Computed values

SrLaMgTaO₆ (P2₁, No. 4), (001) surface / r2SCAN / surface energy γ: 1.36 J m-2
Sc₂Hf₃Ge₄ (Pnma, No. 62), (001) surface / r2SCAN / surface energy γ: 1.68 J m-2
La₅SbTe₄ (I4/mmm, No. 139), (001) surface / r²SCAN+rVV10 / surface energy γ: 0.56 J m-2
indium monobismuthide (InBi) (Fm3̄m, No. 225), (221) surface / r²SCAN+rVV10 / surface energy γ: 0.54 J m-2
TaWMo (Fmm2, No. 42), (111) surface / r2SCAN / surface energy γ: 3.39 J m-2
Y₃AlO₆ (R3̄, No. 148), (101̄1) surface / r2SCAN / surface energy γ: 1.40 J m-2
HfNi4P2 (P42/mnm), (211) surface, no spin / r2SCAN / surface energy γ: 1.83 J m-2
Zn₂NI (Pnma, No. 62), (101) surface / r²SCAN+rVV10 / surface energy γ: 0.77 J m-2